When hexagonal GaN (P63mc) with F substituting for 2.78% of the N atoms (1.2×10²¹ cm⁻³) (periodic array of neutral dopants, at the undoped r2SCAN lattice, site symmetry m, no spin-orbit coupling) is calculated with DFT-r2SCAN (remark: not checked against measurements; another form is close in energy, and other methods may prefer it), the calculated mean energy of the impurity band in the gap (above the valence band edge) is 1.28 eV, the calculated bottom of the impurity band in the gap (above the valence band edge) is 0.89 eV, the calculated top of the impurity band in the gap (above the valence band edge) is 1.37 eV, the filling of the impurity band in the gap is 100 %, the share on F of the impurity band in the gap is 9 % and the share on F's neighbors of the impurity band in the gap is 39 %.
We ran rev-vdW-DF2 on SiHCl2 adsorbed on Si-terminated MnP-type RhSi(011) (axes b < a < c) precovered with 12.6 Si per nm² (1.58 nm² cell) (remark: the search may have missed a lower arrangement of the layer) and found that its shortest bond from adsorbate Si to surface Si is 2.35 Å, its Cl-Si bond length within the adsorbate is 2.08 Å and its Si-H bond length within the adsorbate is 1.49 Å.
When the (Ga_Ge–F_i) defect complex in Ge (at the measured lattice, charge 0, C1 but nearly Cs symmetry, local vibrational mode: the 2nd highest of 2) is calculated with DFT-HSE06, the harmonic wavenumber (64-site cell, one k-point) is 312 cm-1.
We ran DFT-HSE06 on interstitial C in α-Al2O3 [R-3c] (charge -2) and found that its distance from C to O (the nearest O) is 1.50 Å, its stretching force constant between C and O (the nearest O) is 21.2 eV/Å², its distance from C to Al (the nearest Al) is 1.87 Å, its stretching force constant between C and Al (the nearest Al) is 16.3 eV/Å², its distance from C to Al (the 2nd nearest Al) is 1.95 Å and its stretching force constant between C and Al (the 2nd nearest Al) is 10.2 eV/Å².
When the reaction Al(CH3CH(CH2)CH3)2(hfac)* → Al(CH3CH(CH2)CH3)2* + hfac* on Al/Cu-terminated θ-CuAl2(101) (hfac: hexafluoroacetylacetonate) is calculated with RPBE//rev-vdW-DF2 (remark: the surface itself rearranges; DFT didn't follow the whole path; the reactant is unbound in this method, so this means little), the activation barrier from the adsorbed reactant is 0.64 eV.
We ran transition-state theory on HSE06-D3(BJ)//r2SCAN+rVV10 with a CCSD(T) cluster correction on the etch step (*O)3SiF + FNO(g) → (*O)2SiF2 + *ONO (FNO breaking the Si-O back bond) on amorphous SiO2 with 4.1 × 10¹⁴ F atoms/cm² (at the Si that starts bonded to F at 1.56, O at 1.61, O at 1.62 and O at 1.64 Å, whose 1.64 Å bond breaks, 1.45 nm² cell) (remark: r2SCAN+rVV10 missed its lab check on barriers; a lower path may exist; one patch of a glass that a learned potential made; one site of one small amorphous model; the surface is metastable, as it has a lower form) and found that its log10 of the rate of crossing the barrier in s⁻¹ (from the gas at 1 Torr, per free site, 25 °C) is -7.7, its log10 of the rate of crossing the barrier in s⁻¹ (from the gas at 1 Torr, per free site, 250 °C) is -3.9, its log10 of the rate of crossing the barrier in s⁻¹ (from the gas at 1 Torr, per free site, 600 °C) is -1.6, its log10 of the rate constant of crossing the barrier in s⁻¹ (from the adsorbed state, 25 °C) is 0.0, its log10 of the rate constant of crossing the barrier in s⁻¹ (from the adsorbed state, 250 °C) is 5.2 and its log10 of the rate constant of crossing the barrier in s⁻¹ (from the adsorbed state, 600 °C) is 8.0.
We ran HISS on interstitial H in amorphous In-Ga-Sn oxide (In:Ga:Sn = 1:1:1) (mean over sites, Fermi level at the conduction band minimum, against ½H2) (remark: a learned potential made the glass; not checked against measurements; some of its traps are shallow in r2SCAN, and may ionise in a larger cell) and found that its formation energy (charge -1) is -0.05 eV.
When a C atom (in C2H5Zn; bonded to 3 H and C) of the adsorbed product of the step N-H* + ZnEt2 → N-ZnEt* + C2H6 on TiN(111), with a full layer of NH in the places of the next N (coverage 1.08 per nm²) is calculated with r2SCAN on r2SCAN+rVV10 geometries (remark: an idealized termination; the product may have lower forms), the Bader charge of C (ground state) is 0.03 e.